First-principles data

Sb2Te3 [R-3m], tetradymite structure, in tension along [2-1-10], other stresses relaxed; r2SCAN+rVV10 (remark: past the first instability in r2SCAN+rVV10); gap between the layers (at 7.5% tensile strain): 2.813 Å; gap between the layers (at 10% tensile strain): 2.749 Å; gap between the layers (at 12.5% tensile strain): 2.652 Å; gap between the layers (at 13.8% tensile strain): 2.586 Å; gap between the layers (at 15% tensile strain): 2.532 Å; gap between the layers (at 17.5% tensile strain): 2.453 Å
MoS₂ (molybdenum disulfide) [P6₃/mmc, #194], polytype 2H, tensile axis [0001], other σ_ij = 0; r2SCAN+rVV10; gap between the layers (at 0% tensile strain): 3.103 Å; gap between the layers (at 1% tensile strain): 3.162 Å; gap between the layers (at 2.5% tensile strain): 3.252 Å; gap between the layers (at 5% tensile strain): 3.404 Å; gap between the layers (at 7.5% tensile strain): 3.559 Å; gap between the layers (at 8.8% tensile strain): 3.636 Å